Computed values

formula, space group, case, theory, typical distance from Zn to the nearest Zn [Å], typical distance from Zn to the nearest W [Å], typical distance from W to the nearest W [Å]
W, Im3̄m, "randomly placed Zn atoms on W sites, concentration of 6.0 per 100 host sites", DFT-PBEsol, 3.21, 2.72, 2.69